DFT results

DFT (PBEsol) predicts that polar orthorhombic Hf0.5Zr0.5O2 with Ce substituting for 25% of the cations (zero pressure, one Hf12Zr12Ce8O64 SQS) (remark: not checked against measurements) has a calculated band gap (counting any defect levels) of 1.9 eV.
r2SCAN meta-GGA gives Hf0.5Zr0.5O2 in the tetragonal P42/nmc phase with 18.8% tin substitution on the cation sublattice (zero pressure, one Hf13Zr13Sn6O64 SQS) (remark: not checked against measurements) a calculated band gap (counting any defect levels) of 4.4 eV.
HSE06 on r²SCAN+rVV10 geometries predicts that ZrO2 in the tetragonal P42/nmc phase with 6.25% germanium substitution on the cation sublattice (on a (111) polar-phase template at +1% epitaxial strain, in its own energetically favored orientation, one Zr30Ge2O64 quasirandom configuration) (remark: not checked against measurements) has a calculated band gap (counting any defect levels) of 5.8 eV.
HSE06 on r²SCAN+rVV10 geometries gives TiO2 in its rutile form (C2/m film, (111) orientation, in-plane lattice interpolated 50% from unstrained toward RuO2) (remark: not checked against measurements; its symmetry isn't settled) a calculated band gap of 3.4 eV.
rev-vdW-DF2 predicts that the polar AbA BcB configuration of parallel bilayer MoSe2 (P⊥ = 4 GPa, sites bottom → top, anions uppercase) (remark: not checked against measurements) has a calculated band gap of 0.9 eV.
HSE06 on r²SCAN+rVV10 geometries gives Hf0.5Zr0.5O2 in the tetragonal P42/nmc phase with 6.25% germanium substitution on the cation sublattice (on a (001) polar-phase template at -3% epitaxial strain, in its own energetically favored orientation, one Hf15Zr15Ge2O64 quasirandom configuration) (remark: not checked against measurements; the tetragonal cell is distorted, and is tetragonal only on average) a calculated band gap (counting any defect levels) of 5.9 eV.
HSE06 on r²SCAN+rVV10 geometries predicts that polar orthorhombic HfO2 (space group 29) with cation-site Mn at 9.38% and compensating O vacancies on 4.69% of the O sublattice (stress-free, single Hf29Mn3O61 special quasirandom structure, lowest-barrier path found without constraints for polarization reversal in 32 formula units) (remark: the polar phase is strongly distorted) has a calculated band gap (at the transition state) of 3.6 eV.
HSE06 hybrid DFT predicts that polar orthorhombic (Pca21) Hf0.5Zr0.5O2 with Nb on 12.5% of the cation sites and N on 6.25% of the anion sites (zero pressure, one Hf14Zr14Nb4O60N4 SQS) (remark: not checked against measurements) has a calculated band gap (counting any defect levels) of 4.0 eV.
DD-PBE0 on r²SCAN+rVV10 geometries gives rutile TiO2 with 1 Hf for Ti in 8 formula units ((110) film at +2% biaxial strain, space group C2/m) (remark: not checked against measurements; for one orientation of the dopants; its symmetry isn't settled) a calculated band gap of 3.3 eV.
HSE06 on r²SCAN+rVV10 geometries predicts that the nonpolar Pbcn phase of HfO2 with 6.25% of the cations replaced by Gd, 3.12% by Ce and 1.56% of the O atoms removed for charge neutrality (zero pressure, one Hf29Gd2CeO63 SQS) (remark: not checked against measurements; 4f levels left out) has a calculated band gap (counting any defect levels) of 4.0 eV.
HSE06 on r²SCAN+rVV10 geometries predicts that wurtzite-structure AlN containing 16.7 at.% zinc and 8.33 at.% tantalum relative to total cations (stress-free, single Al36Zn8Ta4N48 special quasirandom structure, lowest-barrier path found without constraints for polarization reversal in 48 formula units) has a calculated band gap (at the transition state) of 2.9 eV.
HSE06 on r²SCAN+rVV10 geometries gives t-ZrO2:Sr (P42/nmc) with 6.25% Sr on the cation sublattice and 3.12% charge-compensating V_O on the O sublattice (on a (001) polar-phase template at -2% epitaxial strain, in its own energetically favored orientation, one Zr30Sr2O62 quasirandom configuration) (remark: not checked against measurements) a calculated band gap (counting any defect levels) of 5.6 eV.
DFT-LDA gives rock-salt GaN with 12.5% Ti substitution and 4.17% compensating cation vacancies (both per cation site) (zero pressure, one Ga40Ti6N48 SQS) (remark: the same calculation in HSE06 missed its lab check) a calculated band gap (counting any defect levels) of 1.3 eV.
HSE06 on r²SCAN+rVV10 geometries predicts that zinc-blende-type ZnO alloyed with Na and Al at cation fractions of 16.7% and 16.7%, respectively (zero pressure, one Zn32Na8Al8O48 SQS) (remark: this method missed its lab check) has a calculated band gap (counting any defect levels) of 2.6 eV.
HSE06 hybrid DFT predicts that wurtzite Al0.83Sc0.17N with Gd on 16.7% of the cation sites (stress-free, one quasi-random Al32Sc8Gd8N48 cell) (remark: this method missed its lab check; 4f levels left out) has a calculated band gap (counting any defect levels) of 4.1 eV.
HSE06 on r²SCAN+rVV10 geometries predicts that Pbca ZrO2 doped with 3.12% Sn on the cation sublattice plus 1.56% uncompensated vacancies on the O sublattice (zero pressure, one Zr31SnO63 SQS) (remark: not checked against measurements) has a calculated band gap (counting any defect levels) of 3.5 eV.
r²SCAN+rVV10 gives a rutile-based superlattice of TiO2 and SnO2 layered parallel to the (101) plane (repeated bilayer of 1 and 1 cation planes, free of stress, monoclinic space group Pc) (remark: not checked against measurements) a calculated band gap of 2.3 eV.
HSE06 on r²SCAN+rVV10 geometries predicts that the 180° ferroelectric domain wall parallel to (100) in the polar orthorhombic (Pca2_1) phase of ZrO2 (tetragonal mode keeps its sign, polar-layer registry maintained, lattice strain of 0% in a and -3% in b, normal to the polar direction) (remark: not checked against measurements) has a calculated band gap (of a single domain, on the supercell's k-mesh) of 5.4 eV, a calculated band gap (with the walls, on the supercell's k-mesh) of 5.4 eV, a valence band edge relative to a single domain's of 0.05 eV and a conduction band edge relative to a single domain's of 0.04 eV.
HSE06 on r²SCAN+rVV10 geometries gives α-PbO2-like TiO2 with 2 Ti → Bi and 1 O vacancy per 12-formula-unit cell (space group P-1, lowest-energy configuration sampled, fully relaxed at zero pressure) (remark: not checked against measurements; the α-PbO2-type cell is partly reconstructed; the α-PbO2-type cell's phonons weren't tested) a calculated band gap of 3.6 eV.
DD-PBE0 on r²SCAN+rVV10 geometries gives Mg/La co-doped CaTiO3 perovskite (1 Mg replacing Ti and 2 La replacing Ca per 8 f.u.) (lowest-energy configuration found, zero stress, space group P1) (remark: not checked against measurements) a calculated band gap of 3.9 eV.
HSE06 on r²SCAN+rVV10 geometries predicts that w-GaN:Sc with Sc at 50% of cation sites (stress-free, single Ga24Sc24N48 special quasirandom structure, lowest-barrier path found without constraints for polarization reversal in 48 formula units) has a calculated band gap (at the transition state) of 2.8 eV.
r²SCAN+rVV10 gives t-Hf0.5Zr0.5O2:Y (P42/nmc) with 6.25% Y on the cation sublattice and 1.56% charge-compensating V_O on the O sublattice (on a (111) polar-phase template at 0% epitaxial strain, in its own energetically favored orientation, one Hf15Zr15Y2O63 quasirandom configuration) (remark: not checked against measurements) a calculated band gap (counting any defect levels) of 4.7 eV.
HSE06 on r²SCAN+rVV10 geometries predicts that zb-Al0.67Sc0.33N:Y with Y on 4.17% of cation sites (zero pressure, one Al30Sc16Y2N48 SQS) (remark: this method missed its lab check) has a calculated band gap (counting any defect levels) of 3.8 eV.
HSE06 on r²SCAN+rVV10 geometries predicts that non-polar orthorhombic Hf0.5Zr0.5O2 (space group Pbcn) (on a (001) polar-phase template at -3% epitaxial strain, in its own energetically favored orientation, one Hf16Zr16O64 quasirandom configuration) (remark: not checked against measurements) has a calculated band gap of 6.3 eV.
HSE06 on r²SCAN+rVV10 geometries predicts that anatase TiO2 with 1 Be for Ti and 2 F for O in 8 formula units (lowest arrangement found, stress-free, space group P1) (remark: not checked against measurements) has a calculated band gap of 3.8 eV.
HSE06 hybrid DFT predicts that wurtzite Al0.67Sc0.33N with P on 8.33% of the anion sites (stress-free, one quasi-random Al32Sc16P4N44 cell) (remark: this method missed its lab check) has a calculated band gap (counting any defect levels) of 2.9 eV.
HSE06 on r²SCAN+rVV10 geometries gives w-Al0.75Sc0.25N:B with B at 8.33% of cation sites ((0001)-oriented film at +2% biaxial strain, single Al32Sc12B4N48 special quasirandom structure, lowest unconstrained polarization-switching path found for 48 formula units) a calculated band gap (at the transition state) of 3.7 eV.
DFT (PBEsol) predicts that ZrO2 + 3.12 at.% Cd (cation basis), orthorhombic Pbca, antipolar, with 1.56% of O sites empty to balance the dopant charge (zero pressure, one Zr31CdO63 SQS) (remark: not checked against measurements) has a calculated band gap (counting any defect levels) of 3.3 eV.
HSE06 on r²SCAN+rVV10 geometries predicts that polar orthorhombic HfO2 (space group 29) with cation-site Mg at 6.25% and compensating O vacancies on 3.12% of the O sublattice ((111)-oriented film at 0% biaxial strain, single Hf30Mg2O62 special quasirandom structure) (remark: not checked against measurements) has a calculated band gap (counting any defect levels) of 5.5 eV.
DFT-LDA predicts that polar orthorhombic Hf0.5Zr0.5O2 (space group 29) with cation-site Sr at 3.12% and compensating O vacancies on 1.56% of the O sublattice ((001)-oriented film at -1% biaxial strain, single Zr16Hf15SrO63 special quasirandom structure) (remark: not checked against measurements) has a calculated band gap (counting any defect levels) of 3.6 eV.
DFT-LDA predicts that Mg-Zr co-doped h-BN-like AlN (4.17% Mg, 4.17% Zr of cation sites), constrained to be planar (zero pressure, one Al44Mg2Zr2N48 SQS) (remark: the same calculation in HSE06 missed its lab check) has a calculated band gap (counting any defect levels) of 2.7 eV.
HSE06 on r²SCAN+rVV10 geometries predicts that wurtzite-structure AlN with an overall cation-site La fraction of 8.33% and the dopants placed only in every other basal plane (Al44La4N48 periodic cell, no epitaxial constraint, relaxed lattice) (remark: this method missed its lab check) has a calculated band gap (counting any defect levels) of 4.0 eV.